Compound; System; Method; Remark; Result
hydrogen interstitial near the heterointerface of an amorphous Al₂O₃ film on amorphous In₃GaZn₂O₈; 0.5 Å into the amorphous In3GaZn2O8 from interface 1, bonded to 1 O at charge +1, bonded to 1 In + 1 Zn at charge -1, Fermi level at the VBM of amorphous In3GaZn2O8, against H2 molecules; HSE06 hybrid DFT; "one site in one model; not checked against measurements"; "formation energy (charge 0) 2.39 eV; formation energy (charge -1) 3.83 eV"
the reaction MoO2Br2* + AlH3* → AlH3Br* + MoO2Br* on Mo(110); -; harmonic transition-state theory on rev-vdW-DF2; "this method missed its lab check on barriers; the path may rise further; only an estimate, as no saddle converged"; "log10 of the forward rate constant in s⁻¹ (200 °C, per site at unit coverages) 3.6; log10 of the forward rate constant in s⁻¹ (300 °C, per site at unit coverages) 5.1; log10 of the forward rate constant in s⁻¹ (400 °C, per site at unit coverages) 6.1"